Calculations on Ni<sub>Al</sub> in Al<sub>4</sub>As<sub>3</sub>P in P-43m (1 in every 16 substituted) with GGA-PBE (remark: doubtful: the moment doesn't fit the electron count, so bands are partly filled on this k-mesh) yield a total spin moment m<sub>s</sub> of the cell of 1.888 Bohr magnetons and a highest spin moment of any atom of 0.897 Bohr magnetons.
Calculations on the (110) facet of CeS in Fm-3m (thickness t = 22.1 Å) with SevenNet-0 (machine-learned potential) yield a specific surface energy of 1.02 J/m².
Calculations on a (001)-oriented film of NiSi (approx. thickness 8 Å, Pd instead of the outermost Ni) with GGA-PBE yield a mean density of states in a window of roughly ±0.2 eV centred on E<sub>F</sub> of 0.395 states/eV per atom.
In the lab, TiO2 (rutile, P42/mnm) shows a mean surface energy of 2.2 J/m² (anhydrous surface). Calculations on the (001) surface of baddeleyite-type TiO2 in P21/c (9.9 Å film) with GGA-PBEsol yield a specific surface energy of 0.94 J/m².